| Formula | Space group | System | Method | Result |
|---|---|---|---|---|
| orthorhombic-I zirconia | - | +4.5% shear, axes [010] and [001] | MACE-MPA-0 (machine-learned potential) | energy relative to the unstrained cell 7.374 meV/atom; shear stress 4.439 GPa |
| UPd5Al2 | I4/mmm | +2.25% biaxial strain in the (110) plane | DFT (PBEsol) | density of states within about 0.2 eV of the Fermi level 1.153 states/eV per atom; spin polarisation near the Fermi level 78.37 %; energy relative to the unstrained cell 10.62 meV/atom; mean in-plane stress, positive in tension 4.871 GPa |
| Ca6SnSiNF | F-43m | - | DFT (PBEsol) | bulk modulus 52 GPa |
| Fe6CoSi | P4/mmm | +1.5% (110) biaxial strain | DFT (PBEsol) | lattice constant a 3.936 Å; lattice constant c 5.631 Å; density 8.040 g/cm³; mean distance to the nearest neighbour 2.419 Å; shortest distance from Si to its first shell of neighbours 2.421 Å; longest distance from Si to its first shell of neighbours 2.421 Å |
| PtCuAl | Imma | - | MACE-MPA-0 (machine-learned potential) | shear modulus (Hill average) 54.24 GPa; Young's modulus (Hill average) 147.1 GPa; Poisson's ratio (Hill average) 0.356; longitudinal speed of sound in a polycrystal 4.578 km/s; transverse speed of sound in a polycrystal 2.166 km/s; elastic Debye temperature 303.4 K |
| C6H4S4 | P-1 | P = 1.5 GPa | rVV10 | lowest optical phonon at the zone centre (negative if imaginary) 32.00 cm⁻¹ |
| Ca4HgTe4S | Immm | - | DFT (PBEsol) | computed smallest direct gap 0.822 eV |
| GaAl3P2Sb2 | Amm2 | - | optB88-vdW | hole mass (harmonic mean over directions) 0.191 m_e |
| PtNi2CuGa4 | P4mm | - | r2SCAN meta-GGA | density 10.46 g/cm³; mean distance to the nearest neighbour 2.542 Å; lattice constant a 2.991 Å; lattice constant c 11.63 Å; mean distance from the Ga site to its first shell of neighbours 2.728 Å |
| CuMn2IO6 | R3 | - | DFT (PBEsol) | volume 11.1 Å³ per atom |
| Ga2Al5Sb7 | R3m | -1% (0001) biaxial strain | DFT (PBEsol) | hole mass (harmonic mean over directions) 0.127 m_e; energy relative to the unstrained cell 2.209 meV/atom; mean in-plane stress, positive in tension -1.201 GPa |
| MnFe2PtPd2 | P2/m | on the lattice of MnFe2PtNi2 | PBEsol+DMFT | largest lasting moment of a d shell in the paramagnet 3.320 μB; largest instantaneous moment of a d shell 3.533 μB |